Calculated properties

According to ωB97M-V//ωB97X-D3(BJ), gaseous Ni(OOH)Cp (remark: the singlet is spin-contaminated, so the true gap may be twice this) has an energy of the singlet relative to the triplet of 31.7 kJ/mol.
According to r2SCAN on HSE06 geometries, Rh_Sn in rutile SnO₂ [P4₂/mnm] (charge +1, spin 1, about D2h symmetry, nucleus: Sn with 6 O at 2.05 to 2.10 Å, 3.2 Å from the atom with the most spin, mean of 2 alike) (remark: the isotropic part lacks core polarization) has an isotropic ¹¹⁹Sn hyperfine coupling a of 75.7 MHz and an axial ¹¹⁹Sn hyperfine coupling b (A∥ = a + 2b) of 0.70 MHz.
According to hybrid DFT (HSE06), Sr_Zr in m-ZrO₂ (charge -1, spin 1/2, about C1 symmetry, nucleus: O with 1 O at 2.09 Å and 4 Zr at 2.20 to 2.44 Å, 2.09 Å from the atom with the most spin) (remark: this charge is never the stable one) has a net p spin on the atom (in its PAW sphere) of 0.354 electrons.
According to r2SCAN+rVV10, W/Cu(2 ML)/Ir(111) (single adatom, pseudomorphic film) (remark: functionals disagree on its spin; the added element's arrangement is assumed) has a distance to the nearest Cu atom (at the easiest hop's saddle) of 2.43 Å, a height above the clean surface's outermost atom (at the easiest hop's saddle) of 1.65 Å, a Bader charge (at the easiest hop's saddle) of 0.26 e and a magnitude of its Hirshfeld spin moment (at the easiest hop's saddle) of 3.39 μB.
According to transition-state theory on PBEsol, an isolated Nb atom adsorbed at the B-type ledge of Pd(111) (triangular microfacet geometry) (remark: the same calculation in r2SCAN+rVV10 missed its lab check on barriers; the adatom is metastable, as it's lower once it enters or rearranges the surface; the program warned about an electronic state; only a scale, as the barrier is under 3 kT) has a rate per path of hopping on the terrace (25 °C) of 3.3e+11 s⁻¹, a rate per path of hopping on the terrace (100 °C) of 5.5e+11 s⁻¹, a rate per path of hopping on the terrace (250 °C) of 9.7e+11 s⁻¹ and a rate per path of hopping on the terrace (400 °C) of 1.3e+12 s⁻¹.
According to hybrid DFT (HSE06), B on P's site in InAl3P4 [P-43m] (an ordered alloy, with the pure elements as reservoirs) (remark: not checked against measurements) has a formation energy with Fermi level in mid gap of 3.79 eV, a most stable charge with Fermi level in mid gap of -2 e, a formation energy with Fermi level at valence band top (charge +1) of 4.36 eV, a formation energy with Fermi level at valence band top (charge 0) of 4.42 eV, a formation energy with Fermi level at valence band top (charge -1) of 5.03 eV and a formation energy with Fermi level at valence band top (charge -2) of 6.19 eV.
At the rev-vdW-DF2//r2SCAN+rVV10 level, the reaction O(g) → O(surface) on O-covered 4H-SiC(112̄0) (bare starting surface, 3.7 O nm⁻²) (surface unit cell of 1.07 nm²) (remark: r2SCAN+rVV10 missed its lab check on metals; a lower structure may exist; a rebuilt layer, which a real surface needn't reach) shows a mean reaction energy (from zero up to this coverage) of -7.11 eV.
At the RPBE on rescaled r2SCAN geometries level, the Ni-O pair (Ni on Mo's site and interstitial O) in Mo [Im3̄m] (supercell of 108 sites, d_pair = 1.95 Å, no host neighbors in common, CN(O–Mo) = 5) (remark: not checked against measurements; the interaction reaches far, so further shells and periodic images may matter) shows a binding energy (positive if they attract) of 1.009 eV.
According to a mean-field microkinetic model on rev-vdW-DF2 (worse than guessing on published processes), thermal ALD of Ni on Ni(111) from Ni(CH2CHCH2)Cp, then O2, then H2 (doses: 10 Pa for 2 s then 100 Pa for 10 s then 100 Pa for 10 s, with 5 s purges) (remark: this model missed its lab check; may miss an oxide, with no Hubbard U; the model has no sink for the precursor's carbon, so any that stays limits growth; the precursor may go on decomposing, so the real window may end far lower; the film may be impure; the window has gaps) has a lowest temperature of the ALD window (scanned from 50 to 400 °C) of 125 °C.
According to ωB97X-D3(BJ), the SiH₂N(CH₃)₂ + CHF₃ abstraction channel of the gas-phase SiH₃N(CH₃)₂ + CF₃ reaction has a Si-H distance (reacting bond in the first reactant) of 1.49 Å, a Si-H Mayer bond order (reacting bond in the first reactant) of 0.95 and a Hirshfeld charge on the Si in the first reactant of 0.34 e.
According to HSE06-D3(BJ)//r2SCAN+rVV10, the reaction H2O(g) → OH* + H* (dissociative adsorption; OH goes to the In atom and H to the P atom) at two top atoms that face each other across a trough (bare In and bare P) on bare InP (110) surface (1.47 nm² surface cell) (remark: not checked against measurements) has an adsorption energy before reaction (negative if bound) of -0.93 eV and a reaction energy (from the separated reactants to the product) of -0.14 eV.
At the r2SCAN on r2SCAN+rVV10 geometries level, a surface Si atom (bonded to O, Si and Ge, and to O of the adsorbate; 1.3 Å below the adsorbate-free surface's top heavy atom) beside reacted N2O (split into N2 (with no bond to the surface) and O (on Si)) on Si₀.₅Ge₀.₅(100) with all dimers as OH–Si–Ge–H, alternating in orientation along the row (surface concentration Γ = 0.82 nm⁻²) (remark: one random arrangement of the alloy; other products may be lower) shows a Bader charge of Si (ground state) of 1.81 e and a Bader charge of Si (with the core hole, counting its charge) of 1.18 e.
According to DFT (r2SCAN), TaAl₃ [I4/mmm] (D022 lattice held at a constant hydrostatic pressure of 4 GPa and strained in tension along [001], other stresses relaxed, stress and strain counted from the state at pressure) has a strain enthalpy (at 1% tensile strain) of 1.4 meV/atom, a strain enthalpy (at 2.5% tensile strain) of 8.7 meV/atom, a strain enthalpy (at 5% tensile strain) of 33.8 meV/atom, a strain enthalpy (at 7.5% tensile strain) of 73.1 meV/atom, a strain enthalpy (at 10% tensile strain) of 124.9 meV/atom and a strain enthalpy (at 12.5% tensile strain) of 187.1 meV/atom.
At the DFT (r2SCAN) level, the Co-H pair (Co on Cu's site and interstitial H) in Cu [Fm3̄m] (108-site supercell, pair separation 3.99 Å, 1 common host neighbor, H coordinated by 6 Cu) (remark: a lower filling of the d orbitals may be missing) shows a magnetic moment of Co of 1.87 μB and a magnetic moment of H of 0.00 μB.
According to LAK on r2SCAN geometries, an O atom (bonded to 2 In and 1 Ga; to 2 In and 2 Ga without the defect; 2.15 Å from the defect) at an O vacancy (charge +2; the missing O was bonded to 1 In and 2 Ga; nearest metals In at 2.2 Å, Ga at 2.4 Å, Ga at 3.2 Å, In at 3.7 Å and Ga at 3.8 Å) in amorphous oxide with a metal composition of In:Ga:Zn = 3:2:1 (remark: such values missed their lab check; a learned potential made the glass) has a quadrupole coupling C_Q of ¹⁷O of 3.38 MHz.
According to LAK on r2SCAN geometries, an O atom (bonded to 2 Ga and 1 Zn; 1.61 Å from the defect) at interstitial H (charge +1; as a hydroxyl; nearest metals Zn at 2.5 Å, Ga at 2.5 Å, Ga at 2.6 Å, Zn at 2.6 Å and Ga at 2.7 Å) in amorphous oxide with a metal composition of In:Ga:Zn = 1:4:1 (remark: such values missed their lab check; a learned potential made the glass) has a quadrupole coupling C_Q of ¹⁷O of 3.82 MHz.
According to DD-PBE0 on HSE06 geometries, Cd_In in cubic In₂O₃ (+1 charge state, total spin 1, In site with 6 bonds to O averaging 2.19 Å, approximate point group C2) (remark: a lower, rearranged state exists) has a net spin on all the Cd atoms of 0.07 electrons, a net spin on all the In atoms of -0.05 electrons and a net spin on all the O atoms of 1.98 electrons.
According to r2SCAN ΔSCF on r2SCAN+rVV10 geometries, a C atom (in a molecule with no bond to the surface; bonded to 3 H and N; one of 6 alike) of intact adsorbed HfCp(NMe2)3 on ruthenium (0001) bearing a complete H adlayer in the fcc positions (surface concentration Γ = 0.99 nm⁻²) (remark: its lab check passed, but had no case like this; at best metastable, as a reacted form is lower) has a core-level C 1s binding energy (from the Fermi level, calibrated to one measured line) of 284.84 eV.
According to ωB97X-D3(BJ), the transition state of the gas-phase abstraction Pt(acac)2 + NH2 → Pt(CH3C(O)CHC(CH2)O)(acac) + NH3 (doublet path; acac: acetylacetonate) has a C-H distance (breaking bond) of 1.29 Å, a C-H Mayer bond order (breaking bond) of 0.59, a N-H distance (forming bond) of 1.30 Å and a N-H Mayer bond order (forming bond) of 0.48.
According to RPBE//r2SCAN+rVV10, the reaction O-AlCl2* + H2O → O-AlCl(OH)* + HCl (co-reactant's ligand exchange; following O-H* + AlCl3 → O-AlCl2* + HCl; the grafted Al is bonded to one O and one OH of the surface) on hydroxyl-terminated hexagonal La₂O₃(0001) with a surface OH density of 10.0 nm⁻² (surface cell area 1.20 nm²) (remark: not checked against measurements) has an adsorption energy before reaction (negative if bound) of -0.27 eV.
According to transition-state theory on RPBE//r2SCAN+rVV10, the etch step (*NH)2(*O)Si(OH) + HCl(g) → (*NH)2(*O)SiCl + H2O(g) (HCl replacing OH) on amorphous Si₂N₂O terminated with 1.7 NH₂, 3.4 OH and 3.4 NH groups per nm² (Si site with initial bond lengths Si-O 1.62, 1.66 Å and Si-N 1.70, 1.73 Å, breaking the 1.62 Å bond, 1.18 nm² cell) (remark: r2SCAN+rVV10 missed its lab check on barriers; a proton is already shared or passed in the adsorbed state; its edge-sharing tetrahedra may be unusually reactive; one patch of a glass that a learned potential made; one site of one small amorphous model; the surface is metastable, as it has a lower form) has a log10 of the rate constant of crossing the barrier in s⁻¹ (from the adsorbed state, 25 °C) of -16.0 and a log10 of the rate constant of crossing the barrier in s⁻¹ (from the adsorbed state, 250 °C) of -3.5.
According to r2SCAN+rVV10//rev-vdW-DF2, SiH₃N(CH₃)₂ on NiSi(111) (Ni/Si termination) precovered by 1-dimethylamino-2-propoxide at 1.9 per nm² (1.54 nm² cell, dmap: 1-dimethylamino-2-propoxide) (remark: the same calculation in rev-vdW-DF2 missed its lab check on clean surfaces; an adsorbed state may be short-lived; the layer has a lower arrangement that the search missed) has an adsorption energy (negative if bound) of -1.13 eV.
At the RPBE on r2SCAN geometries level, Fe_Mo in MoSi₂ [I4/mmm] (rich limits from the elemental reference phases or the onset of spontaneous vacancy formation, neglecting secondary compound phases) (remark: not checked against measurements; may not be converged with the cell's size) shows a solution energy (Mo-rich, Fe from bulk Fe) of 1.35 eV and a solution energy (Si-rich, Fe from bulk Fe) of -0.03 eV.
According to PBEsol on HSE06 geometries, the (Si_Ga + Cd_Ga) complex in hexagonal GaN (charge +1, spin 1/2, about C1 symmetry, nucleus: Si with 4 N at 1.74 to 1.80 Å, part of the defect, 3.92 Å from the atom with the most spin) (remark: the isotropic part lacks core polarization) has an isotropic ²⁹Si hyperfine coupling a of 1.04 MHz and an axial ²⁹Si hyperfine coupling b (A∥ = a + 2b) of -0.09 MHz.